First-principles data

* Sc4SiSe3 in Cmmm, No. 65: GGA-PBEsol N(E) within ~0.2 eV of EF 0.425 states/eV per atom, isotropic shear modulus μ (Hill approximation) 53.13 GPa, E_VRH 132.2 GPa, Hill-averaged Poisson ratio 0.244, polycrystalline longitudinal sound velocity 5.796 km s⁻¹, vt (polycrystal) 3.371 km s⁻¹
* MgCu5Sn in P4/mmm: HSE06 hybrid DFT N(E) within ~0.2 eV of EF 0.316 states/eV per atom